Formula & Space group & Case & Method & Remark & Result \\
\hline
CoIr$_{2}$Mo & I4/mmm & - & r²SCAN & - & electronic density of states near the Fermi level (within about 0.4 eV) 0.636 states/eV per atom; near-E$_{F}$ spin polarization -14.54 %; highest spin magnetic moment among all atomic sites 1.785 μB \\
Co$_{2}$FeNRh & P2/m & - & HSE06 & - & electronic density of states near the Fermi level (within about 0.4 eV) 0.267 states/eV per atom; near-E$_{F}$ spin polarization -68.43 %; highest spin magnetic moment among all atomic sites 3.284 μB \\
PtIn4Ga & P4/mmm & - & PBEsol & - & electronic density of states near the Fermi level (within about 0.4 eV) 0.343 states/eV per atom \\
HfInMnS$_{3}$ & Cmcm & - & HSE06 & not the ground state & electronic density of states near the Fermi level (within about 0.4 eV) 0.227 states/eV per atom; near-E$_{F}$ spin polarization -86.69 %; highest spin magnetic moment among all atomic sites 4.144 μB \\
In$_{2}$LaRh & Cmcm & - & PBEsol & - & electronic density of states near the Fermi level (within about 0.4 eV) 0.481 states/eV per atom \\
OSc$_{4}$ & Pm$\bar{3}$m & tungsten substituting for scandium (12-fold site), 1 in 32 & r²SCAN & - & electronic density of states near the Fermi level (within about 0.4 eV) 1.287 states/eV per atom \\
C$_{2}$HfTa$_{3}$ & P6$_{3}$/mmc & neutral hydrogen interstitial, 48-atom cell & SOGGA & - & electronic density of states near the Fermi level (within about 0.4 eV) 0.561 states/eV per atom \\
B$_{6}$HfZr$_{2}$ & P$\bar{3}$1m & neutral boron vacancy, 27-atom cell & HISS & - & electronic density of states near the Fermi level (within about 0.4 eV) 0.147 states/eV per atom \\
Fe$_{3}$MnSe$_{4}$ & P$\bar{4}$2m & - & PBEsol & - & electronic density of states near the Fermi level (within about 0.4 eV) 0.968 states/eV per atom; near-E$_{F}$ spin polarization -27.69 %; highest spin magnetic moment among all atomic sites 2.284 μB \\
NiSi$_{5}$Zr$_{6}$ & P$\bar{1}$ & far pair & AM05 & - & electronic density of states near the Fermi level (within about 0.4 eV) 0.575 states/eV per atom \\
Si$_{5}$Sn$_{3}$ & P3m1 & - & r²SCAN & doubtful & electronic density of states near the Fermi level (within about 0.4 eV) 0.151 states/eV per atom \\
Co$_{2}$Si$_{3}$V & R3m & manganese substituting for cobalt (next to 5 Si and 3 V), 1 in 8 & v2-sregTM & - & electronic density of states near the Fermi level (within about 0.4 eV) 0.623 states/eV per atom \\
C$_{2}$Hf$_{7}$N$_{5}$ & I4/mmm & - & PBEsol & - & electronic density of states near the Fermi level (within about 0.4 eV) 0.247 states/eV per atom; G$_{H}$ 184.6 GPa; aggregate Young's modulus Y (VRH) 452.1 GPa; elastic modulus C$_{11}$ 509.0 GPa; elastic modulus C$_{12}$ 203.5 GPa; elastic modulus C$_{13}$ 109.5 GPa \\
CMgTi$_{3}$ & Pm$\bar{3}$m & - & r²SCAN & - & electronic density of states near the Fermi level (within about 0.4 eV) 0.579 states/eV per atom \\
PdAuO2 & P63/mmc & neutral Pd vacancy, 32-atom cell & v2-sregTM & - & electronic density of states near the Fermi level (within about 0.4 eV) 0.460 states/eV per atom \\
BPd$_{6}$Y$_{2}$ & Fm$\bar{3}$m & zinc substituting for palladium, 1 in 24 & BEEF-vdW & - & electronic density of states near the Fermi level (within about 0.4 eV) 0.410 states/eV per atom \\